DFT results

Crystal, Space group, System, Method, Remark, Result, expt.
Pb4SiGe3, P3m1, -, r2SCAN, -, lattice constant a 4.445 angstrom; cell parameter along the c axis 14.65 angstrom; mass per unit volume 7.119 g cm⁻³; mean nearest-neighbour distance 2.654 angstrom; shortest bond length from Ge to its first coordination sphere 2.422 angstrom; distance from germanium to the furthest atom in its first coordination sphere 2.766 angstrom, -
ZrTaSeTe3, "P3m1, no. 156", "biaxial ε∥ = +0.5%, (0001) plane", HISS+SOC, -, density of states N(E) averaged over approximately EF ± 0.2 eV 0.399 states/eV per atom, -
Rh2O3(II)-type Ga2O3, -, -, PBEsol, -, theoretical direct band gap 2.595 eV, "Ga2O3 (β, C2/m): smallest direct gap 4.9 eV (ARPES)"
K2MoCl4Br2, "I4/mmm, no. 139", -, r2SCAN+SOC, -, net spin moment 0.22 μB per atom, -
InGa2P3, "Imm2, no. 44", -, TASK, -, theoretical band gap 2.33 eV, -
W4S6TeSe, "Cm, no. 8", -, rVV10, doubtful, me* 0.57 mₑ, -
Ruddlesden–Popper LiLaTiO4, -, -, PBEsol, -, "wavenumber of the lowest-lying optical phonon at the Brillouin zone centre (negative if imaginary) 75.37 cm⁻¹; lattice thermal conductivity (κxx + κyy + κzz)/3 at 300 K 5.554 W/(m K); lattice thermal conductivity perpendicular to the c axis at 300 K 6.277 W/(m K); lattice contribution to the c-axis thermal conductivity at 300 K 4.106 W/(m K); mean phonon thermal conductivity κph at 300 K, excluding phonon-isotope scattering 5.589 W/(m K)", -
Li2CaSi, "F-43m, no. 216", -, GW (G0W0 from HSE06), -, theoretical direct band gap 1.665 eV, -
RuSi2, "I4/mcm, no. 140", -, PET-OMat-S (machine-learned potential), without LO-TO splitting, highest optical phonon frequency at Γ 414 cm⁻¹, -
KInMo2O8, "P-3m1, no. 164", -, SevenNet-0 (machine-learned potential), -, C44 9.73 GPa; νH 0.315; longitudinal sound velocity vl (polycrystalline) 3.535 km/s; isotropic aggregate VS 1.836 km/s; θD from the mean sound velocity 228.6 K, -
Rb2KPdCl5F, "Cm, no. 8", -, HSE06, -, ΔHf -1.57 eV atom⁻¹, -
LaYS2, P4/mmm, -, HISS, -, theoretical band gap 0.00 eV, -